formula; symmetry; functional; ΔEf [eV/atom]
CuDy2P2; P6_3/mmc; r2SCAN; -1.46
SnInF3; Cm; rev-vdW-DF2; -2.10
AgMgCa; Pnma; PBEsol; -0.28
BiZnHoO; P4/nmm; r2SCAN; -1.75
lanthanum oxyhydroxide; P2_13; r2SCAN; -2.71
BaMo6S8; R-3; r2SCAN; -1.07
Li5NCl2; R-3m; r2SCAN; -1.27
Hf3N; P6_3/mmc; r2SCAN; -0.97